DFT results

B2 FeTi, vacancy: Fe / r2SCAN, with the LDA for the positron, unrelaxed / positron annihilation lifetime in iron monovacancies: 171 ps